Crystal & Space group & Case & Method & Remark & Result & experiment \\
\hline
VCr2Pt8 & Immm & (001) surface, 17.3 Å film & MACE-MPA-0 (machine-learned potential) & - & surface formation energy 1.83 J/m² & - \\
CoIr$_2$Pt(1 1 0) slab & P4mm & 7.6 Å thick layer & PBEsol+DMFT & - & calculated VBM–CBM gap 0.00 eV & - \\
Ge$_2$HfNb$_2$Ti(1 0 0) slab & I4mm & 3.8 Å thick layer & PET-OMat-S (machine-learned potential) & - & surface formation energy 1.95 J/m² & - \\
Li$_2$N$_2$U(11-20) slab & P-3m1 & 6.9 Å thick layer & SevenNet-l3i5 (machine-learned potential) & - & surface formation energy 0.81 J/m² & - \\
BiMgO$_3$ & R3 & lead incorporated on the bismuth sublattice (site 1 of 2), with 25% lead & SCAN+rVV10 & - & M$_{tot}$ per cell 0.999 Bohr magnetons; largest atomic spin magnetic moment 0.176 Bohr magnetons & - \\
GaMg$_2$(10-10) slab & R32 & 4.6 Å thick layer & AM05 & doubtful & electronic DOS in a window of about ±0.2 eV centered on the Fermi energy 0.470 states/eV per atom & - \\
wurtzite GaN & - & antimony incorporated on the gallium sublattice, on 1 of 18 sublattice sites & HSE & - & calculated max. energy gap near E$_F$ 1.992 eV; calculated HOMO-LUMO gap 1.992 eV & undoped GaN (P63mc): band gap = 3.4 eV (bulk) \\
Al$_3$N$_8$Sc$_5$ & P4mm & silicon incorporated on the aluminum sublattice (site 2 of 2), with 16.7% silicon & r²SCAN & - & a 4.470 angstrom; lattice parameter c 8.433 angstrom; average of the 6 shortest interatomic distances from the doping site 2.120 angstrom & - \\
Cl$_6$Cs$_2$Pb & P-3 & - & r²SCAN & - & a 7.374 angstrom; lattice parameter c 6.166 angstrom & - \\
Sr2SnO4 & Cmce & (110) surface, 5.2 Å film & HSE & - & conduction band minimum below the vacuum level 1.70 eV & - \\
CuO$_3$Sr$_2$ & Immm & bromine incorporated on the oxygen sublattice (next to 1 Cu), on 1 of 15 sublattice sites & HSE & doubtful: the run may have ended in a false, metastable or unconverged electronic or spin state & electronic DOS in a window of about ±0.4 eV centered on the Fermi energy 0.103 states/eV per atom & - \\
CdSc$_2$Se$_4$ & I4$_1$/amd & lead incorporated on the scandium sublattice, on 1 of 8 sublattice sites & LDA & doubtful: it includes the strain energy of another functional's geometry & substitution energy E$_{sub}$ 4.15 eV & - \\
BiLaY & P4/nmm & - & r2SCAN+D3(BJ)+SOC & - & electronic DOS in a window of about ±0.4 eV centered on the Fermi energy 0.887 states/eV per atom & - \\
Zr2V3W & R-3m & neutral V vacancy, 24-atom cell, from the pure elements & PET-MAD-S 1.6 (machine-learned potential) & - & defect formation enthalpy ΔH$_f$ 2.81 eV & - \\
Fe$_4$WZn & F-43m & neutral missing iron atom, 24-atom supercell, referenced to the pure elements & GGA-PBEsol & - & defect formation enthalpy ΔH$_f$ 1.43 eV & - \\
Al$_3$Co & P6$_3$/mmc & - & BEEF-vdW & - & elastic tensor component C$_{33}$ 282.3 GPa; elastic tensor component C$_{44}$ 62.00 GPa; Voigt-Reuss-Hill Poisson ratio ν$_{VRH}$ 0.281; polycrystalline longitudinal sound velocity 7.219 km/s; transverse acoustic velocity v$_T$ in polycrystalline form 3.987 km/s; Debye temperature from elastic constants 547.6 K & - \\
rocksalt SnTe & Fm-3m & iridium incorporated on the tin sublattice, on 1 of 16 sublattice sites & GGA-PBEsol & doubtful & M$_{tot}$ per cell 0.996 Bohr magnetons; largest atomic spin magnetic moment 0.249 Bohr magnetons & - \\
Co$_2$Ge$_2$TiZr & Cm & - & PET-OMat-S (machine-learned potential) & - & atomic volume 15.0 Å3/atom & - \\
CoNi$_2$Sr(11-20) slab & R-3m & 8.0 Å thick layer & LDA & - & net magnetization 0.56 μB/atom & - \\
RuSeTe & P213 & (001) surface, 9.2 Å film & PET-MAD-S 1.6 (machine-learned potential) & - & surface formation energy 0.97 J/m² & - \\
Fe$_3$Ni$_2$Pt(1 1 0) slab & P4/mmm & 5.5 Å thick layer & GGA-PBEsol & - & E$_{vac}$ − E$_F$ 4.97 eV & - \\
AgMg$_3$Sr$_4$(1 1 0) slab & P4/mmm & 5.7 Å thick layer & LDA & - & E$_{vac}$ − E$_F$ 1.58 eV & - \\
GeRu$_2$SiY(1 0 0) slab & I4mm & 8.3 Å thick layer & r²SCAN & - & E$_{vac}$ − E$_F$ 4.41 eV & - \\
AgBSe$_2$ & - & (110) thin film, approximately 8 Å thick, indexed in the ordered unit cell, with Te on the outermost Se sites & LDA & - & conduction band minimum below the vacuum level 3.96 eV & - \\
CoAl12 & Im-3 & (001) surface, 7.4 Å film & GGA-PBEsol & doubtful: the k-mesh, or the interpolation on it, may be too coarse & electronic DOS in a window of about ±0.2 eV centered on the Fermi energy 0.500 states/eV per atom & - \\
Al$_9$CoMo$_2$ & P1 & - & AM05 & - & electronic DOS in a window of about ±0.4 eV centered on the Fermi energy 0.516 states/eV per atom & - \\
BiGaO$_6$Te(11-20) slab & P312 & 10.4 Å thick layer & HSEsol+SOC & - & conduction band minimum below the vacuum level 4.52 eV & - \\
Pd$_4$Sb$_3$SnSr$_2$ & P-4m2 & - & HSE & - & electronic DOS in a window of about ±0.4 eV centered on the Fermi energy 0.396 states/eV per atom & - \\
Al$_3$NiRh$_2$ & P4/mmm & - & r2SCAN+rVV10 & - & atomic volume 12.7 Å3/atom & - \\
Zn3Ga2Si3N8 & Cmm2 & Al substituting for Zn (4-fold site), 1 in 6 & B3PW91 & - & calculated HOMO-LUMO gap 0.000 eV & - \\
GaSc$_3$Zn$_2$ & P-3m1 & neutral nitrogen interstitial, 36-atom supercell, referenced to the pure elements & optPBE-vdW & doubtful: it includes the strain energy of another functional's geometry & defect formation enthalpy ΔH$_f$ -1.85 eV & - \\
MoSiTi(0 0 1) slab & Pnma & 16.1 Å thick layer & r2SCAN+D3(BJ)-ATM & doubtful: it includes the strain energy of another functional's geometry & surface formation energy 2.81 J/m² & - \\